Calculated properties

short-circuited TiN(111)/wz-Al0.67Sc0.33N(0001)/TiN(111) heterostructure with each electrode terminated by its Ti plane, 8 cation planes thick, ordered alloy with zigzag chains of the rarer cation, rock-salt TiN strained to fit the film, abrupt single-domain model, with 1/3 H added for each outermost cation at its top interface, at the top electrode | PBEsol with a finer k-mesh on r²SCAN+rVV10 geometries (remark: the same calculation in r2SCAN+rVV10 missed its lab check; the electrode is strained by up to 5.6%; includes any change in the interface's bonding) | n-type SBH difference between polarization states (away from minus toward the electrode): -0.67 eV